InAl$_3$As$_4$ in Pmn2$_1$, orthorhombic; r²SCAN+rVV10; ρ: 4.30 g/cm3; energy relative to competing phases: 7 meV/atom; cohesive energy: 3.80 eV atom⁻¹
HgAsP in Pna2$_1$, orthorhombic, temperature: 600, bands: hse06, carriers: holes, doping: 19; strained cells' stresses (r²SCAN+rVV10); longitudinal elastic stiffness given to AMSET: 89 GPa
orthorhombic calcium manganite; r²SCAN+U; thermal-conductivity-weighted median phonon mean free path Λ$_{50}$ at 300 K (Boltzmann transport, r2SCAN with Hubbard U): 40.5 nm; 4-phonon to total scattering rate ratio τ$_{4ph}$⁻¹/τ$_{tot}$⁻¹ for heat-carrying modes (phonon BTE, r2SCAN+U, 300 K): 7.0 %
AgSe in Pa-3, cubic, carriers: holes; PBEsol, with HSE06's band energies; full-matrix-element hole mobility along the axis where it is largest: 3 cm² V⁻¹ s⁻¹; weighted hole mobility μ(m*$_{DOS}$/m$_e$)^(3/2): 85 cm² V⁻¹ s⁻¹; hole transport relaxation time τ$_h$: 3 fs; absolute value of the Seebeck coefficient S at p = 10¹⁸ cm⁻³ (p-type, same model): 710 uV/K; relative contribution of acoustic modes to the resistivity of holes, to the nearest 5%: 25 %; hole DOS effective mass from the HSE06 band structure: 10.14 m_0
LiBaMgGaS4 in I-4; r2SCAN meta-GGA; static dielectric constant κ: 9.3
Na$_2$LiTaNb$_2$O$_6$ in P3m1, trigonal; r2SCAN meta-GGA; average volume per atom: 10.4 Å³ per atom
ScIr$_3$B in Pbam, orthorhombic; r2SCAN meta-GGA; bulk modulus: 275 GPa
Cr$_2$Ti$_2$O$_7$ in P-1, triclinic; r²SCAN+U; bulk modulus: 202 GPa
barium oxide (BaO) in P6$_3$/mmc, hexagonal; r2SCAN meta-GGA; formation enthalpy: -2.72 eV atom⁻¹ [experiment: BaO (NaCl type, Fm-3m): formation enthalpy = -553.5 kJ/mol (298 K)]
CuGe$_2$P$_3$ in Cc, monoclinic; r²SCAN+rVV10; average volume per atom: 18.9 Å³ per atom
LaPd$_4$Au$_7$Hg in Imm2, orthorhombic; r2SCAN meta-GGA; total magnetic moment per atom: 0.00 Bohr magnetons per atom
FeBe$_2$Al$_4$ in Cmmm, orthorhombic; r2SCAN meta-GGA; total magnetic moment per atom: 0.03 Bohr magnetons per atom